Simulation summary

Compound  Symmetry  System  Functional  Remark  Result
Zr3CN2  P-3m1  -  PET-OMAD-S (machine-learned potential)  without LO-TO splitting  highest Γ-point phonon frequency 595 cm-1
B2AsSb  P-4m2  -  MACE-MPA-0 (machine-learned potential)  -  cell volume per atom 16.0 A^3/atom
Li2ClBr  P3m1  (11-20) surface, 4.0 Å film  PBE  -  IP 7.46 eV
TiTaC2  No. 166  V_Ti⁰, 32-site supercell, all Δμ = 0 relative to the elemental phases  PBEsol  -  formation energy 7.67 eV